Simulation summary

When Al2Ge2O7 (C2/m) is calculated with PBEsol, the elastic Debye temperature is 624.3 K.
We ran PBEsol on tetragonal LiBaScP2 (lithium barium scandium phosphide) (#119) and found that its elastic Debye temperature is 323.7 K.
When orthorhombic La2P (lanthanum phosphide) (#58) is calculated with HSE06, the elastic Debye temperature is 200.7 K.
When trigonal SrCa2Sb2 (strontium calcium antimonide) (#164) is calculated with PBEsol, the elastic Debye temperature is 212.7 K.